DFT results

According to r2SCAN+rVV10, C2/m NbAs2(10-1) on P63/mmc V2AlC(0001) has a work of separation W_sep of 3.32 J/m2, a shortest interatomic distance across the interface of 2.37 Å and a V_CPD of 0.06 eV. According to r2SCAN+rVV10, a film of Ba₃As₁₄(011) on hexagonal CdSe(101̄0) has a work of separation W_sep of 0.32 J/m2, a shortest interatomic distance across the interface of 2.59 Å and an interfacial dipole shift of -0.31 eV. According to r2SCAN+rVV10, a film of Mo(110) on YAg(110) has a work of separation W_sep of 3.30 J/m2, a shortest interatomic distance across the interface of 2.88 Å and a V_CPD of 1.38 eV. At the r2SCAN+rVV10 level, a film of AlP(110) on ScAlN₂(110) [wurtzite (10-10)] shows a work of separation W_sep of 1.55 J/m2, a shortest interatomic distance across the interface of 1.89 Å and an interfacial dipole shift of 2.44 eV.